{"compound": "rhombohedral TaRh3", "space_group": "R-3m", "method": "r²SCAN", "states at Fermi level with spin-orbit coupling [per eV per atom]": 0.50, "cohesive energy with spin-orbit coupling [eV/atom]": 6.45}